First-principles data

Formula & Space group & Case & Method & Remark & Result \\
\hline
Pt₂Si₃ & P6₃/mmc & - & DFT-PBE & doubtful: it includes the strain energy of another functional's geometry & formation energy per atom -0.51 eV per atom \\
Hg₂SSe & P3m1 & (11-20) facet, slab thickness = 6.4 Å & PW91 & - & ionisation energy 5.59 eV \\